At the DFT (r2SCAN) level, Sc6C2N in C2/m shows an average distance from the Sc site to its 3 nearest neighbors of 2.271 angstrom.